Computed values

LiHg2InTe4 (I-4) by hybrid DFT (HSE06) -> computed band-gap energy 1.15 eV
ErWB4 (Pbam, #55) by hybrid DFT (HSE06) (remark: 4f levels left out) -> computed band-gap energy 0.42 eV